Computed values

Formula  Symmetry  Case  Functional  Remark  Result
the gas-phase ion-pair formation e⁻ + GeMe2F → GeMe2⁺ + F⁻ + e⁻  -  -  ωB97M-V//ωB97X-D3(BJ)  not checked against measurements  0 K thermochemical threshold energy 8.81 eV
the gas-phase reaction NiCl2(cod) → NiCl(cod) + Cl  -  cod: 1,5-cyclooctadiene  CCSD(T)//PBE0-D3(BJ)  a ground state's spin is unsure  bond dissociation enthalpy at 298 K 227.8 kJ mol⁻¹
clean RuAl(110) slab  -  O atom (bonded to C, and to Al of the surface) of intact adsorbed COS, surface coverage 1.00 nm⁻²  r²SCAN ΔSCF on r²SCAN+rVV10 geometries  not checked against measurements; at best metastable, as a reacted form is lower  BE(O 1s) + Φ(adsorbate-free surface) − BE(O 1s, O bonded to C in COS gas) -5.33 eV; O 1s BE shift, initial-state part (adsorbate-free surface WF added, reference: O bonded to C in gas-phase COS) -1.43 eV; screening term in ΔE_B(O 1s) relative to C-bound O in COS(g), with the adsorbate-free work function φ added to the Fermi-referenced E_B -3.90 eV
diffusion of the Co vacancy in bulk B20 CoSi  -  -  rev-vdW-DF2  the same calculation in r2SCAN missed its lab check; the saddle's electronic state is unsure  diffusion barrier 3.07 eV
4H-SiC  P63mc  S on Si's site, in its lowest form at each charge  DFT-HSE06  the same atoms are lower as another defect; not checked against measurements  relaxation volume at charge +1, Fermi level at the top of the valence band 1.5 Å³; V_rel (q = +1, E_F = CBM) 1.9 Å³; strain derivative of the defect formation energy, dE_f/dε, for biaxial tension in the (001) plane, q = +1, E_F at the VBM -123 meV/%; dE_f/dε for uniaxial stress ∥ [100] (ε > 0 in tension, q = +1, E_F = E_VBM, min. over orientations) -81 meV/%; formation energy change per unit tensile strain under [100] uniaxial stress, highest value over orientations, q = +1, E_F at the valence band maximum 17 meV/%
clean Si(001)-2×1, with its top layer of Sb  -  neutral Sn atom on Si's site, 2.36 nm² cell  ωB97M-V//r²SCAN+rVV10  r2SCAN+rVV10 missed its lab check  ΔE_seg (L9 → L2), <0 favourable -0.31 eV; E_seg, 9th → 3rd layer, between dimer rows (negative if favorable) -0.31 eV; fourth-layer segregation energy between the dimer rows, referenced to the ninth layer, negative if favourable -0.21 eV; segregation energy from layer 9 to layer 4 (beneath a dimer row), negative if favorable 0.13 eV; energy change on moving the atom from the ninth to the sixth layer -0.01 eV
a-InGaZnO4 at a low density of 4.75 g/cm³  -  O atom (bonded to 1 In, 2 Ga and 1 Zn; 3.30 Å from the defect) at an O vacancy holding two H (charge 0; as two H on metals; the missing O was bonded to 1 In and 3 Zn; nearest metals Zn at 1.9 Å, In at 2.0 Å, Zn at 2.1 Å, Zn at 2.9 Å and Zn at 3.1 Å)  DFT-r2SCAN  not checked against measurements; a learned potential made the glass; with the core hole its sign may differ  initial-state O 1s core-level binding energy shift relative to the O average in the defect-free film 0.60 eV; initial-state ΔBE(O 1s) vs. the same atom without the defect 0.01 eV
water attack on SiH(SiH3)2-H (a cluster analogue of silicon) with Si–H bond rupture in aqueous media  -  model with 2 extra explicit waters, reacting directly in pure water without forming an adduct  ωB97M-V/C-PCM//B3LYP-D4  this method missed its lab check; the change with temperature is unreliable  log10 of the reaction rate per bond in 1/s from the Eyring equation for pure water at 80 °C -11.0; log10 of the reaction rate per bond in 1/s from the Eyring equation for pure water at 160 °C -8.3
the first transition state in the aqueous cleavage of the Si-Si bond of Si(SiH3)F2-SiH3 (a cluster model of silicon) by water (helped by H3PO4)  -  3 further explicit waters, etchant at 1 mol/L, associative path; at this point: Si-O forms and H transfer  ωB97M-V/SMD//B3LYP-D4  -  Wiberg bond index (WBI) for the Si-Si bond to the departing group 0.94; intrinsic atomic orbital (IAO) charge on the Si center 1.12 e; leaving Si atom charge (IAO) 0.35 e; Wiberg bond index of the forming Si–O bond 0.31
hydroxylated (-111) surface of monoclinic ZrO2 with 4.5 bridging OH groups per nm²  -  surface Zr atom (bonded to 6 O, and to N of the adsorbate; 1.2 Å below the adsorbate-free surface's top heavy atom) beside the adsorbed product of the step O-Hf(C5H5)(NMe2)2* + H2O → O-Hf(C5H5)(NMe2)(OH)* + HNMe2 (earlier: HfCp(NMe2)3 binds at O-H and loses NMe2 as HNMe2), surface coverage 0.75 nm⁻²  r²SCAN on r²SCAN+rVV10 geometries  the product may have lower forms  Bader charge on Zr in the ground state 2.65 e; Bader charge of Zr with the core hole (hole charge included) 2.67 e
second transition state in the aqueous cleavage of the Si-O bond of Si(OH)3-OCH3 (a cluster model of deposited SiO2) by HF with H3O⁺  -  3 further explicit waters, etchant at 1 mol/L, its parts already together, associative path; at this point: Si-O breaks  ωB97M-V/SMD//B3LYP-D4  -  Si-O WBO (bond to leaving group) 0.11; intrinsic atomic orbital (IAO) charge on the Si center 2.00 e; leaving O atom charge (IAO) -0.61 e
monoclinic Ga2O3  -  C_{i}, energetically preferred configuration in each charge state  DFT-HSE06  not checked against measurements  thermodynamic transition level ε(+2/0) relative to the valence band maximum at a hydrostatic volumetric strain of -1.5% 3.425 eV; thermodynamic transition level ε(+2/0) relative to the valence band maximum at a hydrostatic volumetric strain of +1.5% 3.401 eV; ε(+2/0) − E_VBM at -2% biaxial (001) strain 3.608 eV; ε(+2/0) − E_VBM at +2% biaxial (001) strain 3.122 eV; (+2/0) charge transition level above the VBM at -1% strain under uniaxial stress along [100] 3.461 eV; (+2/0) charge transition level above the VBM at +1% strain under uniaxial stress along [100] 3.361 eV